First-principles data

Formula & Symmetry & System & Theory & Scalar surface stress ½ Tr f (positive if tensile) [N/m] \\
\hline
orthorhombic Y5Rh2In4(010) & Pbam, #55 & top layer half a layer of Y, then In & r2SCAN & 0.8 \\
NiPd3Si4 & P21/m & (001) surface, ending in Si over Pd, Pd, Si, Si and Ni & r2SCAN & 0.6 \\
tetragonal MnFe4SiB2(001) & I4/mcm, #140 & top layer half a layer of Si, then 2 Fe & r2SCAN & 2.2 \\
rhombohedral Ti3Al4C6(10-14) & R-3m, #166 & top layer half a layer of Ti, then Al and 2 C & r2SCAN & 0.7 \\